DFT results

Calculations on tetragonal SrMoO<sub>4</sub> ((001)-plane biaxial strain: -0.75%) with PBEsol yield an energy relative to the unstrained cell of 0.727 meV/atom and a mean in-plane stress, positive in tension of -1.096 GPa. Calculations on Rb<sub>2</sub>CdF<sub>2</sub>I<sub>2</sub> (I4/mmm) ((001)-plane biaxial strain: -1.5%) with SevenNet-0+D3(BJ) (machine-learned potential) yield an energy relative to the unstrained cell of 2.477 meV/atom and a mean in-plane stress, positive in tension of -0.957 GPa. With r2SCAN+D3(BJ), we obtain for CsScGeBr<sub>6</sub> (P312) (+4.5% [11-20]/[0001] shear strain) an energy relative to the unstrained cell of 1.389 meV/atom and a shear stress of 0.246 GPa. With SevenNet-l3i5 (machine-learned potential), we obtain for GaAl<sub>2</sub>N<sub>2</sub>P (P3m1) (-1.5% [11-20] uniaxial strain) an energy relative to the unstrained cell of 1.052 meV/atom and a uniaxial stress, positive in tension of -1.660 GPa. Calculations on tin tungsten molybdenum sulfide (SnWMoS<sub>6</sub>) (Cm) (+2% [010] uniaxial strain) with SCAN+rVV10 yield an energy relative to the unstrained cell of 4.424 meV/atom and a uniaxial stress, positive in tension of 3.588 GPa. Calculations on potassium thorium copper sulfide (K<sub>2</sub>ThCu<sub>2</sub>S<sub>4</sub>) (C2/m) ((100)-plane biaxial strain: +1.5%) with PBEsol yield an energy relative to the unstrained cell of 2.576 meV/atom and a mean in-plane stress, positive in tension of 1.188 GPa. With PBEsol, we obtain for silver copper thallium sulfide (AgCuTl<sub>2</sub>S<sub>4</sub>) (I-42m) ((001)-plane biaxial strain: +1.2%) an energy relative to the unstrained cell of 1.034 meV/atom and a mean in-plane stress, positive in tension of 0.571 GPa. With BEEF-vdW, we obtain for Rb<sub>2</sub>ZnGeSe<sub>4</sub> (I-42m) ((100)-plane biaxial strain: -2%) an energy relative to the unstrained cell of 4.310 meV/atom and a mean in-plane stress, positive in tension of -1.130 GPa. With r2SCAN, we obtain for SiSn (P63mc) (-1% biaxial strain in the (0001) plane) an energy relative to the unstrained cell of 2.629 meV/atom and a mean in-plane stress, positive in tension of -1.574 GPa. Calculations on strontium titanium tin oxide (Sr<sub>3</sub>Ti<sub>2</sub>SnO<sub>9</sub>) (P-3m1) (-3.6% [11-20] uniaxial strain) with SevenNet-l3i5 (machine-learned potential) yield an energy relative to the unstrained cell of 12.46 meV/atom and a uniaxial stress, positive in tension of -8.738 GPa. Calculations on AgLi2LaP2 (P-3m1) (+1.5% uniaxial strain along [0001]) with r2SCAN yield an energy relative to the unstrained cell of 1.481 meV/atom and a uniaxial stress, positive in tension of 1.725 GPa. With r2SCAN+D3(BJ), we obtain for In<sub>2</sub>Al<sub>3</sub>P<sub>4</sub>Sb (R3m) ((11-20)-plane biaxial strain: +1%) an energy relative to the unstrained cell of 2.238 meV/atom and a mean in-plane stress, positive in tension of 1.492 GPa. With PET-OMat-S (machine-learned potential), we obtain for palladium boride (Pd<sub>2</sub>B) (Pnnm) (+1% [001] uniaxial strain) an energy relative to the unstrained cell of 0.662 meV/atom and a uniaxial stress, positive in tension of 1.596 GPa. Calculations on NaKInGaF6 (F-43m) (+1.5% shear strain between [001] and [110]) with r2SCAN yield an energy relative to the unstrained cell of 0.119 meV/atom and a shear stress of 0.182 GPa. Calculations on GaAlSSe<sub>2</sub> (Cc) ((001) in-plane biaxial strain of -4.5%, no out-of-plane cell relaxation) with PET-MAD-S 1.6 (machine-learned potential) yield an energy relative to the unstrained cell of 32.90 meV/atom and a mean in-plane stress, positive in tension of -5.543 GPa. Calculations on Y<sub>2</sub>C<sub>3</sub>N<sub>6</sub> (C2/m) ((001) in-plane biaxial strain of +2.4%, no out-of-plane cell relaxation) with PBEsol yield an energy relative to the unstrained cell of 8.551 meV/atom and a mean in-plane stress, positive in tension of 4.342 GPa. With AM05, we obtain for ilmenite-type MgGeO<sub>3</sub> (R-3) (-1% [0001] uniaxial strain) an energy relative to the unstrained cell of 0.937 meV/atom and a uniaxial stress, positive in tension of -2.664 GPa. With r2SCAN+D3(BJ), we obtain for NbTe<sub>2</sub>Br<sub>2</sub> (P-1) ((001)-plane biaxial strain: +4.5%) an energy relative to the unstrained cell of 31.97 meV/atom and a mean in-plane stress, positive in tension of 3.570 GPa. Calculations on ordered Sn<sub>0.1</sub>Ge<sub>0.3</sub>Si<sub>0.6</sub> (R3m) ((0001)-plane biaxial strain: +1.2%) with r2SCAN yield an energy relative to the unstrained cell of 3.765 meV/atom and a mean in-plane stress, positive in tension of 2.214 GPa. With PBEsol, we obtain for ferroelectric LiNbO<sub>3</sub> (R3c) ((11-20)-plane biaxial strain: -1%) an energy relative to the unstrained cell of 1.635 meV/atom and a mean in-plane stress, positive in tension of -2.530 GPa. With r2SCAN, we obtain for cadmium zinc indium oxide (CdZnIn<sub>4</sub>O<sub>8</sub>) (R3m) ((0001)-plane biaxial strain: +1.6%) an energy relative to the unstrained cell of 5.394 meV/atom and a mean in-plane stress, positive in tension of 4.024 GPa. Calculations on antifluorite Mg<sub>2</sub>Si ((111) in-plane biaxial strain of +2%, no out-of-plane cell relaxation) with N12 yield an energy relative to the unstrained cell of 7.805 meV/atom and a mean in-plane stress, positive in tension of 3.010 GPa. With HSE06, we obtain for hafnium sulfide (HfS) (I4<sub>1</sub>md) ((001)-plane biaxial strain: -3%) an energy relative to the unstrained cell of 34.12 meV/atom and a mean in-plane stress, positive in tension of -11.11 GPa. Calculations on magnesium indium hafnium oxide (MgIn<sub>2</sub>HfO<sub>6</sub>) (R3) (-1.5% [11-20] uniaxial strain) with r2SCAN yield an energy relative to the unstrained cell of 1.746 meV/atom and a uniaxial stress, positive in tension of -3.051 GPa.